DFT results

Crystal	Symmetry	Case	Method	Theoretical electronic band gap [eV]
hexagonal tantalum vanadium nitride (Ta2VN3)	No. 174	-	TPSS	0.00
trigonal Cd4S2SeTe	No. 156	P3m1-type order, 10% pairs of dissimilar atoms	HSE	0.66
TiSi2O6	C222	P2 order with 67% unlike pairs	AM05+U	4.39
monoclinic HfTi2SiO8	No. 6	-	DFT-LDA	1.70